Calculated properties

## parallel bilayer of MgCl2 on GaS in AbbA AbC stacking, sites lettered from the bottom, anions in capitals, strained to a common lattice
r²SCAN+rVV10 results
remark: not checked against measurements
stacking energy relative to AbbA BcA: 51.15 meV per unit cell
perpendicular distance between facing atomic planes of neighbouring layers: 3.757 Å
electrostatic potential step Δφ across the slab (vacuum above minus below): 32.1 mV